DFT results

With r²SCAN, we obtain for the P-S pair (P on Cu's site and S on Cu's site) in Cu (Fm3̄m, #225) (108-site supercell, pair separation 4.44 Å, lattice-site separation 4.37 Å, 2 common host neighbors) a change in relaxation volume upon pair formation of 0.0 Å^3, a largest displacement among the host lattice atoms of 0.05 Å, a partial charge on phosphorus from Bader analysis of -0.56 e, a nearest P–Cu separation of 2.51 Å, an offset Δr(P) from the lattice site of 0.02 Å and a partial charge on sulfur from Bader analysis of -0.75 e.